Simulation summary

Pt2Pd3Co3 in Cmmm by r2SCAN → d ln μ/d ln V of the magnetic moment μ 0.21, bulk modulus of elasticity 200 GPa
Mg3EuGe3 in Cmcm by r2SCAN → d ln μ/d ln V of the magnetic moment μ 0.01, bulk modulus of elasticity 53.4 GPa
Cu2Rh3Ba in P6/mmm by r2SCAN → d ln μ/d ln V of the magnetic moment μ 2.76, bulk modulus of elasticity 125 GPa
CrP in Pnma by r2SCAN → d ln μ/d ln V of the magnetic moment μ 1.25, bulk modulus of elasticity 84.8 GPa